trigonal CuBiP2Se6 (P-31c, no. 163) by r2SCAN+rVV10 shifted to the HSE06 gap => theoretical absorption onset relative to the band gap 0.12 eV, direct-transition absorption onset at α = 10 × 10⁴ cm⁻¹ 2.14 eV, linear absorption coefficient (direct transitions, 589 nm) 7.9 per μm, ideal solar cell efficiency for a 0.5 μm thick absorber with direct absorption only 24.4 %
monoclinic C6H5N2O6Rb (P21/c, no. 14) by r2SCAN+rVV10 shifted to the HSE06 gap => theoretical absorption onset relative to the band gap 0.01 eV, direct-transition absorption onset at α = 10 × 10⁴ cm⁻¹ 2.92 eV, linear absorption coefficient (direct transitions, 589 nm) 0.00 per μm, ideal solar cell efficiency for a 0.5 μm thick absorber with direct absorption only 5.6 %
orthorhombic Pd3Cs2Po4 (Fmmm, no. 69) by r2SCAN shifted to the HSE06 gap + SOC => theoretical absorption onset relative to the band gap 0.17 eV, direct-transition absorption onset at α = 10 × 10⁴ cm⁻¹ 1.04 eV, linear absorption coefficient (direct transitions, 589 nm) 34 per μm, ideal solar cell efficiency for a 0.5 μm thick absorber with direct absorption only 15.1 %
orthorhombic Cu2GeS3 (Fdd2, no. 43) by r2SCAN shifted to the HSE06 gap => theoretical absorption onset relative to the band gap 0.09 eV, direct-transition absorption onset at α = 10 × 10⁴ cm⁻¹ 1.88 eV, linear absorption coefficient (direct transitions, 589 nm) 15 per μm, ideal solar cell efficiency for a 0.5 μm thick absorber with direct absorption only 30.1 %
monoclinic mercury uranium chloride HgUCl4 (C2/c, no. 15) by r2SCAN+rVV10 shifted to the HSE06 gap => theoretical absorption onset relative to the band gap 0.04 eV, direct-transition absorption onset at α = 10 × 10⁴ cm⁻¹ 2.80 eV, linear absorption coefficient (direct transitions, 589 nm) 5.2 per μm, ideal solar cell efficiency for a 0.5 μm thick absorber with direct absorption only 28.8 %
rhombohedral bismuth tin telluride Bi6SnTe10 (R-3m, no. 166) by r2SCAN+rVV10 shifted to the HSE06 gap => theoretical absorption onset relative to the band gap 0.22 eV, direct-transition absorption onset at α = 10 × 10⁴ cm⁻¹ 1.28 eV, linear absorption coefficient (direct transitions, 589 nm) 100 per μm, ideal solar cell efficiency for a 0.5 μm thick absorber with direct absorption only 23.0 %
monoclinic mercury technetium chloride Hg2TcCl8 (C2/m, no. 12) by r2SCAN+rVV10 shifted to the HSE06 gap => theoretical absorption onset relative to the band gap 0.03 eV, direct-transition absorption onset at α = 10 × 10⁴ cm⁻¹ 3.13 eV, linear absorption coefficient (direct transitions, 589 nm) 0.00 per μm, ideal solar cell efficiency for a 0.5 μm thick absorber with direct absorption only 9.2 %
monoclinic sodium cerium copper sulfide Na2CeCu2S4 (C2/m, no. 12) by r2SCAN shifted to the HSE06 gap => theoretical absorption onset relative to the band gap 0.15 eV, direct-transition absorption onset at α = 10 × 10⁴ cm⁻¹ 2.06 eV, linear absorption coefficient (direct transitions, 589 nm) 13 per μm, ideal solar cell efficiency for a 0.5 μm thick absorber with direct absorption only 25.7 %
2Ha-TaSe2 by r2SCAN+rVV10 shifted to the HSE06 gap => theoretical absorption onset relative to the band gap 0.10 eV, direct-transition absorption onset at α = 10 × 10⁴ cm⁻¹ 0.71 eV, linear absorption coefficient (direct transitions, 589 nm) 11 per μm, ideal solar cell efficiency for a 0.5 μm thick absorber with direct absorption only 12.7 %
trigonal La2GeBrCl (P3m1, no. 156) by r2SCAN+rVV10 shifted to the HSE06 gap => theoretical absorption onset relative to the band gap 0.17 eV, direct-transition absorption onset at α = 10 × 10⁴ cm⁻¹ 1.03 eV, linear absorption coefficient (direct transitions, 589 nm) 24 per μm, ideal solar cell efficiency for a 0.5 μm thick absorber with direct absorption only 20.9 %
trigonal Eu2SeBr2 (P-3m1, no. 164) by r2SCAN+rVV10 shifted to the HSE06 gap => theoretical absorption onset relative to the band gap 0.18 eV, direct-transition absorption onset at α = 10 × 10⁴ cm⁻¹ 2.11 eV, linear absorption coefficient (direct transitions, 589 nm) 9.5 per μm, ideal solar cell efficiency for a 0.5 μm thick absorber with direct absorption only 18.9 %
orthorhombic cesium scandium neptunium sulfide CsScNpS5 (Cmcm, no. 63) by r2SCAN+rVV10 shifted to the HSE06 gap => theoretical absorption onset relative to the band gap 0.36 eV, direct-transition absorption onset at α = 10 × 10⁴ cm⁻¹ 2.87 eV, linear absorption coefficient (direct transitions, 589 nm) 1.3 per μm, ideal solar cell efficiency for a 0.5 μm thick absorber with direct absorption only 17.9 %